First-principles data

Compound & Space group & Case & Theory & Remark & Result \\
\hline
cubic Co$_{4}$Mn$_{3}$Fe & Im$\bar{3}$m & - & LDA & - & near-Fermi-level density of states (DOS, window half-width ≈ 0.2 eV) 0.968 states/eV per atom; near-E$_{F}$ spin polarization 48.78 %; maximum atom-resolved spin moment 2.670 μ_B \\
tetragonal SrCa$_{2}$Au & P4mm & - & HSEsol & - & near-Fermi-level density of states (DOS, window half-width ≈ 0.2 eV) 0.702 states/eV per atom; average Fermi velocity 4.315 10⁵ m/s \\
cubic V$_{3}$Ru & Pm$\bar{3}$n & - & r²SCAN & doubtful: the average over energy may be far from the value at the Fermi level itself, and can even change the other way & near-Fermi-level density of states (DOS, window half-width ≈ 0.2 eV) 0.775 states/eV per atom \\
omega-titanium & - & under uniaxial strain of -1.2% in the [1$\bar{1}$00] direction & rSCAN & doubtful: the average over energy may be far from the value at the Fermi level itself, and can even change the other way & near-Fermi-level density of states (DOS, window half-width ≈ 0.2 eV) 0.835 states/eV per atom \\
MgZn4Al2 & C2/m & - & optPBE-vdW & doubtful & near-Fermi-level density of states (DOS, window half-width ≈ 0.2 eV) 0.315 states/eV per atom \\
cubic MgYAg$_{2}$ & Fm$\bar{3}$m & - & HSE06 & - & near-Fermi-level density of states (DOS, window half-width ≈ 0.2 eV) 0.593 states/eV per atom; average Fermi velocity 6.518 10⁵ m/s \\
tetragonal RhLi$_{2}$Ga & P4/mmm & - & WC & - & near-Fermi-level density of states (DOS, window half-width ≈ 0.2 eV) 0.374 states/eV per atom; average Fermi velocity 5.708 10⁵ m/s \\
CaCo2SiGa & I4mm & - & BEEF-vdW & - & near-Fermi-level density of states (DOS, window half-width ≈ 0.2 eV) 0.579 states/eV per atom \\
LaLu2Cu & P4mm & - & HSE06 & - & near-Fermi-level density of states (DOS, window half-width ≈ 0.2 eV) 1.104 states/eV per atom; average Fermi velocity 2.701 10⁵ m/s \\
tetragonal LaRuSn & P4/nmm & - & PBEsol+SOC & - & near-Fermi-level density of states (DOS, window half-width ≈ 0.2 eV) 0.988 states/eV per atom \\
L11 PdAg & - & - & GGA-PBEsol & - & near-Fermi-level density of states (DOS, window half-width ≈ 0.2 eV) 0.474 states/eV per atom; average Fermi velocity 6.651 10⁵ m/s; direction-averaged Drude plasma frequency 6.457 eV; in-plane Drude plasma frequency 6.722 eV; free-carrier plasma energy in the c direction 5.891 eV; ρ × λ (directional average) 8.836 10⁻¹⁶ Ω m² \\
Ni2Co3Pd & P-6m2 & -1.5% biaxial strain in the (11-20) plane, other dimensions held & GGA-PBEsol & - & near-Fermi-level density of states (DOS, window half-width ≈ 0.2 eV) 1.006 states/eV per atom; near-E$_{F}$ spin polarization -68.29 %; maximum atom-resolved spin moment 1.785 μ_B; strain-induced change in total energy 8.745 meV per atom; mean in-plane stress σ$_{∥}$ (positive = tensile) -8.638 GPa \\